DFT results

formula	symmetry	system	method	remark	result
reaction Mo(N(CH3)2)4(g) + SiH2Cl2(g) → Mo(N(CH3)2)3(SiHCl2)(g) + HN(CH3)2(g)	-	-	PBE0-D3(BJ)//ωB97X-D3(BJ)	not checked against measurements	H(products) − H(reactants) at 298 K 12.2 kJ mol⁻¹
GaN	-	Mn on the Ga site complexed with a N interstitial (Mn_Ga–N_i), charge -1, spin 2, about Cs symmetry, nucleus: Ga with 4 N at 1.92 to 1.96 Å, 3.07 Å from the atom with the most spin, mean of 2 alike	HSE06 hybrid DFT	-	⁶⁹Ga quadrupole coupling constant -10.7 MHz; asymmetry of the EFG tensor 0.44; net unpaired spin inside the atomic Voronoi polyhedron 0.006 electrons; local s-channel spin population (PAW-sphere projection) 0.002 electrons; PAW-sphere p spin population of the atom 0.002 electrons; d-orbital spin population in the atom's PAW sphere 0.002 electrons
Al3Ta	I4/mmm, #139	D0₂₂ type, at a constant hydrostatic tensile stress of 2 GPa	RPBE	-	lattice parameter a 3.902 Å; lattice parameter c 8.658 Å
unsupported ultrathin film of rutile-phase TiO2 (P42/mnm) consisting of 4 cation planes parallel to (110)	-	1 O per face swapped for 2 Cl each, both faces, 2×1 cell of area 38 Å²	one-shot HSE06 on r2SCAN+rVV10 orbitals and geometries	not checked against measurements; these methods wrongly put other TiO2 phases below rutile	ΔE_f with respect to the bulk rutile (P42/mnm) phase and free HCl and H2O at 0 K 73.1 meV per cation
aqueous-phase scission of the silicon–nitrogen bond in SiF3-N(CH3)2 (a molecular model for SiCN) by HF	-	3 added explicit waters, c(etchant) = 1 mol/L, along the associative path	ωB97M-V/C-PCM//B3LYP-D4	this method missed its lab check; rough, as its top isn't a saddle; ωB97M-V's Si-N barriers are far below those from measured etch rates	Gibbs energy of activation at 25 °C taken as the largest increase from the reactants or any preceding minimum 58.7 kJ mol⁻¹; log10 of the pseudo-first-order Eyring rate constant per bond in s⁻¹ at 25 °C and 1 mol/L etchant 2.5
fluorite PtAl2(110) with 8.1 O atoms per nm², deposited at random and annealed	-	arithmetic mean, n = 2 samples, simulation cell 148 Å² in area	PBEsol + spin-orbit coupling + Boltzmann transport	the same calculation in r2SCAN missed its lab check on pure metals	surface diffuseness 1 − p (0 = fully specular) 0.852; dρ/d(1/t) per surface in the thick-film limit, averaged over transport directions 13.15 μΩ cm nm; Δρ·d per surface, thick-film limit, I ∥ [1-10] 13.02 μΩ cm nm; Δρ·d per surface, thick-film limit, I ∥ [001] 13.28 μΩ cm nm
a-InZnO (In:Zn = 1:3)	-	Zn atom (bonded to 4 O at 1.91 to 2.10 Å), melt-quench model no. 7, without defects	r2SCAN meta-GGA	such values missed their lab check; a learned potential made the glass	C_Q(⁶⁷Zn) -22.7 MHz; asymmetry η_Q of the quadrupole coupling tensor 0.57
Si vacancy defect near the (001) Si/Si4O5N2 interface	-	0.6 Å on the Si side of interface 2, site with 2 O and 2 Si bonded neighbours	HSE06 hybrid DFT	one site in one model; a nearby site is lower; a lower state of another sort isn't counted; the defect moves or rebonds away from this site; includes a wider rearrangement of the stack; its rebonding leaves an atom further out short of a bond; this method missed its lab check	ε(0/-2) − E_VBM, Si 1.05 eV; E_CBM(Si) − ε(0/-2) 0.08 eV; (0/-2) charge transition level above the a-Si4O5N2 VBM 3.26 eV; depth of the (0/-2) defect level below the conduction band edge of amorphous Si4O5N2 2.74 eV
AlN	-	B on the Al site complexed with a N interstitial (B_Al–N_i), charge +2, spin 1/2, about Cs symmetry, nucleus: Al with 4 N at 1.85 to 2.09 Å, 2.98 Å from the atom with the most spin, mean of 2 alike	r2SCAN on HSE06 geometries	-	²⁷Al nuclear quadrupole coupling constant (NQCC) 12.6 MHz; net unpaired spin inside the atomic Voronoi polyhedron 0.021 electrons
polar orthorhombic (Pca21) ZrO2 with Eu on 6.25% of the cation sites and compensating vacancies on 1.56% of the O sites	-	stress-free cell, one SQS of composition Zr30Eu2O63, uniform +P to -P reversal, polar ↔ spacer layers	HSE06 on r2SCAN+rVV10 geometries	4f levels left out	computed electronic band gap (at the transition state) 5.47 eV
wurtzite GaN with Gd on 33.3% of the cation sites	-	(0001) film at 0% biaxial strain, one quasi-random Ga32Gd16N48 cell, uniform polarization reversal through the layered hexagonal structure	r2SCAN+rVV10	-	switched charge density along c divided by two (P_s) 107.7 μC/cm²; average anion displacement relative to the cations 1.205 Å; average dynamical charge per anion along the switching path -3.00 e
non-crystalline Hf2Si2O5N2	-	one N2 molecule, at the minimum-energy site of one simulation cell, centre 3.06 Å from the closest atom of the guest-free glass, closest contact N···Hf = 2.63 Å	r2SCAN on r2SCAN+rVV10 geometries	not checked against measurements; a learned potential made the glass	solution energy (relative to the free gas, negative if bound) -0.25 eV
gas-phase ligand exchange Pt(CH3)3Cp + Al(CH3)3 → Pt(CH3)4 + Al(CH3)2Cp	-	-	transition-state theory with Eckart tunneling on ωB97M-V//ωB97X-D3(BJ)	not checked against measurements	base-10 logarithm of the limiting high-pressure rate constant k_∞ in cm³ molecule⁻¹ s⁻¹ at 100 °C -27.1; base-10 logarithm of the limiting high-pressure rate constant k_∞ in cm³ molecule⁻¹ s⁻¹ at 200 °C -23.3; base-10 logarithm of the limiting high-pressure rate constant k_∞ in cm³ molecule⁻¹ s⁻¹ at 300 °C -21.4; base-10 logarithm of the limiting high-pressure rate constant k_∞ in cm³ molecule⁻¹ s⁻¹ at 400 °C -20.4
amorphous InGaZn4O7 capped with amorphous Al2O3	-	O atom (bonded to 3 Al at 1.85 to 1.94 Å; 5.0 Å from the defect's centre; 0.6 Å into the amorphous Al2O3 from the interface) at an O vacancy (charge +2; 1.0 Å into the amorphous InGaZn4O7 from the interface) in a stack	PBEsol ΔSCF on HSE06 geometries	atoms' shifts narrowly missed their lab check; one small model of the interface; includes a wider rearrangement of the stack	O 1s binding energy shift relative to the average inside the defect-free amorphous Al2O3 1.16 eV; initial-state contribution to the O 1s core-level shift relative to the mean line position inside defect-free amorphous Al2O3 1.58 eV; ΔBE(O 1s), final-state component, w.r.t. avg. BE inside defect-free a-Al2O3 -0.42 eV
the aqueous cleavage of the Si-Ge bond of SiH(OH)2-GeH3 (a cluster model of SiGe) by water (helped by NH3)	-	3 further explicit waters, etchant at 1 mol/L, associative path	ωB97M-V/C-PCM//B3LYP-D4	this method missed its lab check; in ωB97M-V/SMD it lies below a neighboring minimum, so is no barrier from that side	ΔG_TS2 relative to the free reactants (Si-Ge breaking, T = 25 °C) 33.9 kJ mol⁻¹
non-crystalline GeS2	-	reaction S-S + H2O → S-OH + H-S of one molecule with one S-S bond, single 2.06 Å S–S bond, a low-TS choice, attacked S linked to 1 S and 1 Ge, leaving S linked to 1 S and 1 Ge at an angle of 100° to the bond	transition-state theory on r2SCAN+rVV10	not checked against measurements; a learned potential made the glass; other bonds change too; may be several orders of magnitude too high; the highest of 2 saddles; rough, as the saddle's unstable mode wasn't resolved; no tunnelling or back reaction	decadic logarithm of the rate coefficient in s⁻¹ for a molecule in the site neighbouring the bond at 25 °C -24.3; log10 of the reaction rate per bond in s⁻¹ at 25 °C, in equilibrium with the gas at 1 bar -24.3
rutile SnO2	P4_2/mnm, #136	Al on the Sn site (Al_Sn), spin magnetic moments of 2 and 1 μB in charge states +1 and 0, respectively	DD-r2SCAN	from an extrapolated curve; such barriers missed their lab check, and real ones can be far lower	classical barrier for electron capture at charge state +1 (configuration-coordinate diagram) 0.65 eV; Marcus-theory energy barrier to electron capture, initial charge +1 0.56 eV; classical barrier to hole trapping by the defect in charge state 0, from configuration-coordinate curves 0.02 eV; Marcus activation energy for hole capture by the defect in charge state 0 0.02 eV
polar orthorhombic (Pca21) ZrO2 with La on 6.25% of the cation sites and compensating vacancies on 1.56% of the O sites	-	(111) epitaxial film, biaxial strain of -2%, alloy modelled by one Zr30La2O63 SQS, spatially uniform switching by oxygen transit through the metal planes, via Pbcm	HSE06 on r2SCAN+rVV10 geometries	not checked against measurements	polarization reversal barrier 144.6 meV per formula unit
non-crystalline CaMgSi2O6	-	one triplet O2 molecule, at one cell's bottleneck, in a ring of 2 Ca, 1 Mg, 3 Si and 6 O atoms, centred 1.74 Å from the nearest atom of the undisturbed glass, closest contact O to O 2.30 Å	rev-vdW-DF2 on r2SCAN+rVV10 geometries	not checked against measurements; a learned potential made the glass; bonds of the glass change; the search can miss sites where the gas takes an electron or reacts; a lower path may be missing	E_TS − E_gas for permeation (TS: highest point of the easiest path through the glass, gas: free-gas reference state) 2.76 eV; diffusion barrier (highest point on the lowest-barrier path through the glass, relative to the lowest-energy site) 2.31 eV
HF-mediated cleavage of the Si–N bond in the Si-rich SiN_x cluster Si(SiH3)2(NH2)–NHSiH3 in aqueous solution	-	1 M etchant, 3 more waters treated explicitly, associative channel, distinct from the lowest-lying path found	ωB97M-V/C-PCM//B3LYP-D4	this method missed its lab check; rough, as a constrained structure stands in for a saddle; ωB97M-V's Si-N barriers are far below those from measured etch rates	Gibbs energy of activation at 25 °C taken as the largest increase from the reactants or any preceding minimum 81.4 kJ mol⁻¹
m-ZrO2	-	Hf on the Zr site complexed with Ta on the Zr site (Hf_Zr–Ta_Zr), charge 0, spin 1/2, about C1 symmetry, nucleus: Zr with 7 O at 2.05 to 2.29 Å, 3.44 Å from the atom with the most spin	HSE06 hybrid DFT	-	net unpaired spin inside the atomic Voronoi polyhedron 0.012 electrons; local s-channel spin population (PAW-sphere projection) 0.003 electrons; d-orbital spin population in the atom's PAW sphere 0.009 electrons
Sb at a Σ = 7 (321)[-111] symmetric tilt boundary in BCC Mo	-	0.93 nm² per solute atom	DFT (PBEsol)	the same calculation in r2SCAN missed its lab check	energy change on moving the solute from a substitutional site in bulk Mo to the most stable segregation site -0.99 eV
intermediate in the aqueous oxidation of the Si-H bond of SiH3-H by H2O2 with F⁻	-	3 further explicit waters, etchant at 1 mol/L, its parts already together, multistep oxidation; at this point: adduct	ωB97M-V/SMD//B3LYP-D4	-	Wiberg bond index (WBI) for the Si-H bond to the departing group 0.90; IAO-derived charge of the silicon center 0.64 e; IAO atomic charge on the departing H atom -0.19 e; Wiberg index of the Si–O bond just formed 0.27
Ru	P6_3/mmc, #194	cleavage along a (0001) plane doped with Al at Ru sites, 7.9 Al atoms/nm² (1 per 2 primitive surface cells), charge-neutral supercell, cleaved between atomic layers 2.13 Å apart, Al on the relaxed cleavage surface	r2SCAN meta-GGA	r2SCAN probably overstates the clean faces' magnetism	work function (of the face with Al) 4.65 eV